Computed values

Compound; Functional; Remark; Bi_Cu–V_Cu pair migration barrier along [001] [eV]; Bi_Cu–V_Cu pair migration barrier along [1-20] [eV]
Bi diffusion along the Σ5 (210)[001] symmetric tilt grain boundary in fcc Cu; PBEsol; the same calculation in r2SCAN missed its lab check; 1.78; 2.00